Calculated properties

[PET-OMat-S (machine-learned potential)] Al7P5Sb2 [R3m]: elastic tensor component C44 = 34.54 GPa, Poisson's ratio (Hill) = 0.267, H_V (empirical estimate) = 5.663 GPa, polycrystalline longitudinal sound velocity = 6.268 km/s, polycrystalline transverse sound velocity = 3.535 km/s, elastic-constant Debye temperature T_D = 410.4 K
[PBE0] CsCd4As3 [P4/mmm]: calculated bandgap = 1.3 eV
[r2SCAN] Cu2As [Fm-3m]: electronic DOS in a window of about ±0.2 eV centered on the Fermi energy = 0.387 states/eV per atom, mean carrier speed at the Fermi energy = 8.116 10⁵ m/s, direction-averaged ω_p = 6.778 eV, product of resistivity and electron mean free path, averaged over directions = 9.074 10⁻¹⁶ Ω m²
[r2SCAN] CrB-type VB [Cmcm], uniaxial strain ε = -0.8% along [010]: calculated bandgap = 0.0 eV [lab value: unstrained VB (Cmcm): band gap = 0 eV (metallic, no gap)]
[r2SCAN] TaPd2P2 [P-3m1]: electronic DOS in a window of about ±0.2 eV centered on the Fermi energy = 0.448 states/eV per atom, direction-averaged ω_p = 5.133 eV, free-carrier plasma energy in the ab plane = 4.950 eV, unscreened plasma frequency along c = 5.480 eV, product of resistivity and electron mean free path, averaged over directions = 11.66 10⁻¹⁶ Ω m², ab-plane ρ × λ = 12.26 10⁻¹⁶ Ω m²
[PBEsol] NaLiAg2HfS4 [P-42m]: minimum optical phonon frequency ω_min at the Γ point (imaginary modes negative) = 43.05 cm^-1, relative permittivity ε_r (electronic contribution, averaged over directions) = 4.542, mean long-wavelength refractive index = 2.131, refractive index difference n_e − n_o = -0.220
[LDA] La3AuAl3Si2 [P-62m]: heat of formation = -0.7 eV atom⁻¹
[OFR2] TaIrRhZn [I-4m2], uniaxial strain ε = -0.75% along [001]: mean atomic volume = 15 Å³ per atom